DFT results

r2SCAN with HSE06 band edges predicts that substitutional nitrogen on the oxygen site in rutile GeO2 [P42/mnm, tetragonal] (remark: this method missed its lab check on levels) has a ZPL for capture of a valence-band hole (initial charge state -1) of 2.39 eV, a dFC (hole capture, initial charge state -1) of 1.06 eV, a mean phonon energy ħω for hole capture at q = -1 of 65 meV, a lower-bound Huang-Rhys factor for capture of a hole by the defect with charge -1 of 16.3, a classical energy barrier for hole capture by multiphonon emission at charge -1 of 0.41 eV and a PL band width W(300 K) for hole capture by the -1 state of 0.67 eV.
DD-RSH-CAM predicts that the nitrogen interstitial in 3C-SiC (remark: a lower state may be missing; this method missed its lab check on levels) has a ZPL for capture of a valence-band hole (initial charge state 0) of 1.29 eV, a dFC (hole capture, initial charge state 0) of 0.45 eV, a mean phonon energy ħω for hole capture at q = 0 of 118 meV, a lower-bound Huang-Rhys factor for capture of a hole by the defect with charge 0 of 3.8, a classical energy barrier for hole capture by multiphonon emission at charge 0 of 0.40 eV and a luminescence band maximum for radiative capture of a hole by the defect with charge 0 of 0.84 eV.
HSE06 gives In on Si's site in Si2ON2 [Cmc21] (remark: a lower state may be missing; not checked against measurements) a 0–0 transition energy for electron capture starting from charge state 0 of 5.78 eV, a dFC (electron capture, initial charge state 0) of 1.13 eV, an average vibrational quantum for electron capture by a centre of charge 0 of 89 meV, a lower bound on the HR factor for electron capture at charge 0 of 12.7, a classical barrier for nonradiative electron capture in the 0 charge state of 4.79 eV and a photoluminescence peak energy for radiative recombination of a conduction-band electron with the defect in charge state 0 of 4.65 eV.